## In3GaB4As6Sb2 [P1]
r2SCAN+D3(BJ) results
remark: doubtful: it includes the strain energy of another functional's geometry
enthalpy of mixing ΔH_mix from the Cm end members In2B2As3Sb and Ga2B2As3Sb: 0.906 meV atom⁻¹

## InGa3B4As6Sb2 [P1]
r2SCAN+D3(BJ) results
remark: doubtful: it includes the strain energy of another functional's geometry
enthalpy of mixing ΔH_mix from the Cm end members In2B2As3Sb and Ga2B2As3Sb: 0.584 meV atom⁻¹